Calculated properties

| Crystal | Symmetry | Case | Functional | Remark | Result |
|---|---|---|---|---|---|
| Zn₂AgBa | R-3m | - | HSE03 | - | density of states within about 0.4 eV of the Fermi energy 0.599 states/eV per atom |
| La2AsTe | R3m | P substituting for Te, 1 in 13 | DFT (PBEsol) | - | density of states within about 0.4 eV of the Fermi energy 0.513 states/eV per atom |
| Cr2FeAl | F-43m | (110) surface, 4.0 Å film | PBEsol+SOC | doubtful | surface energy 2.38 J/m² |
| PtIr₃(11-20) slab | R-3m | 6.8-Å-thick slab | DFT (r2SCAN) | - | surface energy 2.77 J/m² |
| NdCeMg₄Si₄ | I4/mmm | - | SOGGA | - | largest local magnetic moment (spin contribution) 3.068 Bohr magnetons; enthalpy of mixing ΔH_mix from the P4/mmm end members Mg₂CeSi₂ and Mg₂NdSi₂ 22.01 meV per atom |
| In5Ga3Te2Se6 | Cm | sheet, 1 layer | DFT (LDA) | - | ionization energy 5.86 eV |
| PtIr₇ | Fm-3m | neutral Ir_Pt, iridium-rich, 32 atoms/cell | hybrid DFT (HSE06) | doubtful: it includes the strain energy of another functional's geometry | ΔEf -0.23 eV |
| ZnAg₄Sr | P3m1 | Ca_Sr, sublattice concentration 1/9 | MS0 | doubtful: it includes the strain energy of another functional's geometry | substitution energy 0.08 eV |
| AlGa₃SeTe₅(010) slab | Cm | 8.3-Å-thick slab | DFT (r2SCAN) | - | computed smallest direct gap 1.648 eV |
| Zn₃PdPt₂Zr₃ | P31m | neutral Bᵢ, vs. pure elements, 27 atoms/cell | hybrid DFT (HSE06) | doubtful: it includes the strain energy of another functional's geometry | ΔEf 1.19 eV |
| V₂CaO₅ | P2₁/m | Ag_V, sublattice concentration 1/8 | r2SCAN+rVV10 | - | computed widest gap in the density of states around EF 0.672 eV; computed gap between the highest occupied and lowest unoccupied levels 0.672 eV |
| IrMn₂Si | F-43m | - | SevenNet-l3i5 (machine-learned potential) | without LO-TO splitting | highest optical phonon frequency at Γ 260 cm^-1 |
| RbAuSeS2 | C2/c | (001) surface, 13.7 Å film | DFT (PBEsol) | - | surface energy 0.12 J/m² |
| ZnCd₂Mg₂Te₅ | I-4m2 | In_Cd, dopant: In, 25% | hybrid DFT (HSE06) | - | computed gap between the highest occupied and lowest unoccupied levels 0.000 eV |
| Ir₂HfMg(110) slab | Fm-3m | 4.5-Å-thick slab | DFT (PBEsol) | doubtful | WF 4.39 eV |
| Tl₂HSBr | - | (100) film, thickness t ≈ 12 Å (ordered-cell indices), Cs substitution at the outermost Tl sites | mTASK | - | ionization energy 4.19 eV |
| layered LiMoO2 | R-3m | (10-10) surface, 5.6 Å film | hybrid DFT (HSE06) | - | computed band gap 0.00 eV |
| Ag₇Au₄Sb | C2/m | - | DFT (r2SCAN) | - | lattice parameter along the a axis 9.296 angstrom; b 4.171 angstrom; c lattice constant 11.85 angstrom |
| RuTaP | Pnma | Ir_Ru, sublattice concentration 1/8 | PET-OMat-S (machine-learned potential) | - | substitution energy 0.15 eV |
| InHg₂AgS₄ | I-42m | - | r2SCAN0 | - | computed widest gap in the density of states around EF 1.659 eV; computed gap between the highest occupied and lowest unoccupied levels 1.659 eV |
| Hf2PSe2 | R-3m | sheet, 1 layer | DFT (r2SCAN) | - | computed band gap 0.00 eV |
| cotunnite HfO2 | Pnma | (010) surface, 9.9 Å film | hybrid DFT (HSE06) | - | surface energy 1.30 J/m² |
| CuAg₄(100) slab | Cmcm | 4.0-Å-thick slab | HSEsol | doubtful: it includes the strain energy of another functional's geometry | surface energy 1.15 J/m² |
| RuMnCaSi₂ | I-4m2 | Ge_Si, sublattice concentration 1/10 | hybrid DFT (HSE06) | doubtful: it includes the strain energy of another functional's geometry | substitution energy 0.17 eV |
| Al₂Ga₃PAs₄ | Cm | - | DFT (PBEsol) | - | ΔEf -0.38 eV atom⁻¹ |
| P4N6O | Pnnm | (010) surface, 3.4 Å film | hybrid DFT (HSE06) | - | computed band gap 2.10 eV |
| Sc2CuSi3 | Fmmm | Lu substituting for Sc (next to 2 Cu and 10 Si), 1 in 12 | r2SCAN+D3(BJ)-ATM | - | substitution energy -0.10 eV |
| Al₂Co₂RhIrTi₂ | P-4m2 | Fe_Co (site 1 of 2), sublattice concentration 1/8 | PBEsol+DMFT | - | maximum dynamically screened moment of a d shell in the paramagnetic state 0.617 Bohr magnetons; highest instantaneous on-site magnetic moment of the d electrons 1.704 Bohr magnetons |
| Mn₃Cu₉La₂As₇ | P-6 | Gd_La (18-fold site), sublattice concentration 1/4 | DFT (r2SCAN) | not the ground state | density of states within about 0.4 eV of the Fermi energy 0.241 states/eV per atom; spin polarisation of the electronic states near the Fermi level -8.60 %; total spin moment per cell 34.94 Bohr magnetons; largest local magnetic moment (spin contribution) 6.856 Bohr magnetons |
| MAX-phase GaNb₂C(11-20) slab | - | 4.7-Å-thick slab | DFT (r2SCAN) | - | surface energy 2.44 J/m² |
| ordered In₀.₈Ga₀.₂N | I-4 | C_N (next to 4 In), sublattice concentration 1/15 | hybrid DFT (HSE06) | doubtful: it includes the strain energy of another functional's geometry | substitution energy 3.58 eV |
| Lu4Te3O4 | C2/m | - | DFT (PBEsol) | - | ΔEf -2.57 eV atom⁻¹ |